First-principles data

When O substituting for Cl in Ba2NCl in R-3m (14.3% O) is calculated with DFT-PBEsol, the net spin moment of the cell is 1 μB and the largest spin moment on one atom is 0.158 μB. We ran DFT-PBEsol on the InAu<sub>2</sub>Ni(100) surface in I4/mmm, #139 (4.0 Å thin film) and found that its calculated band gap is 0.00 eV. When the (010) surface of Sn2STe in Pmc21 (4.6 Å film) is calculated with DFT-r2SCAN (remark: doubtful: the cells may differ in a second way, such as a distortion that only some of them made, so their differences needn't come from the stated change), the calculated smallest direct gap is 1.604 eV. We ran DFT-HSE06 on the ZnSeF(100) surface in C2, #5 (6.8 Å thin film) and found that its calculated band gap is 2.28 eV. We ran DFT-PBEsol on Cu<sub>2</sub>CaSiSe<sub>3</sub>Te in Cm, #8 and found that its volume is 23.3 Å³ per atom. When a neutral S interstitial (S<sub>i</sub>) in NiScLaS<sub>3</sub> in P2<sub>1</sub>/m, #11 (24-atom supercell, referenced to the pure elements) is calculated with DFT-HSE06 (remark: doubtful: it includes the strain energy of another functional's geometry), the formation energy is 0.53 eV. We ran DFT-r2SCAN on BeSr<sub>3</sub>N<sub>2</sub>O in P4/mmm, #123 and found that its lattice constant a is 3.771 Å and its lattice constant c is 8.461 Å. When CrIr5 in Cmmm is calculated with DFT-r2SCAN, the density of states within about 0.4 eV of the Fermi level is 0.782 states/eV per atom, the spin polarisation near the Fermi level is 20.37 % and the largest spin moment on one atom is 2.214 μB. When the NiZrSi(100) surface in Imm2, #44 (3.9 Å thin film) is calculated with DFT (LDA), the work function is 4.54 eV. When Bi<sub>2</sub>AsS<sub>2</sub> in C2/m, #12 is calculated with DFT-HSE06, the volume is 26.3 Å³ per atom. When MnCuO<sub>2</sub>F<sub>2</sub> in Cmmm, #65 is calculated with DFT-r2SCAN, the density of states within about 0.4 eV of the Fermi level is 0.331 states/eV per atom, the spin polarisation near the Fermi level is 81.80 % and the largest spin moment on one atom is 3.097 μB. When a neutral H interstitial defect (H<sub>i</sub>) in CoRbO<sub>6</sub>I in P312, #149 (27-atom supercell) is calculated with SOGGA, the density of states within about 0.4 eV of the Fermi level is 0.396 states/eV per atom, the spin polarisation near the Fermi level is -54.38 %, the net spin moment of the cell is 2 μB and the largest spin moment on one atom is 0.601 μB.